{"compound": "F diffusion along the coincidence interface of Cu(111) with Si-terminated 3C-SiC(111)", "system": "matched at 13:9 surface cells, rotated by 13.9°, SiC strained by -1.4% and -1.4%", "method": "GGA-PBEsol", "remark": "the same calculation in r2SCAN missed its lab check; an idealized interface", "total activation energy for diffusion along [1̄01] [eV]": 2.34, "total activation energy for diffusion along [12̄1] [eV]": 2.34, "activation energy difference relative to bulk diffusion, along the easiest direction [eV]": 1.13, "Qgb − Qv + E_seg (minimum over directions, E_seg < 0 for segregation) [eV]": -1.06}
{"compound": "Sn substituting for W in amorphous W₆₄B₂₀N₁₆", "system": "mean across local environments, one per site", "method": "r²SCAN", "remark": "not checked against measurements; a learned potential made the glass; only 2 sites gave a value; sites were chosen for an easy hop of the host's atom", "energy gained on bringing a W vacancy from far away to a neighbouring site [eV]": 0.89, "hopping barrier to a neighbouring vacant W site [eV]": 0.17, "relative activation energy for vacancy hopping vs W (barrier difference less binding) [eV]": -1.61}
{"compound": "alpha-quartz silicon(IV) oxide", "system": "Sn_Si–S_O complex, charge -1, spin 1/2, about C1 symmetry, nucleus: O with 2 Si at 1.60 to 1.62 Å, 4.34 Å from the atom with the most spin", "method": "r2SCAN on HSE06 geometries", "nuclear quadrupole coupling constant of ¹⁷O [MHz]": -4.32, "Voronoi atomic spin population ρ [electrons]": 0.009}
{"compound": "reaction AlH3(N(CH3)3)* → AlH3* + N(CH3)3* on Al-terminated Al3Ti(110) precovered with 15.0 F per nm²", "system": "in-plane cell area 1.4 nm²", "method": "RPBE//rev-vdW-DF2", "remark": "the surface itself rearranges; counts from the reactant's rearranged layer; may include a further rebuilding of the surface", "Ea,app (from the gas-phase reactant) [eV]": 1.37}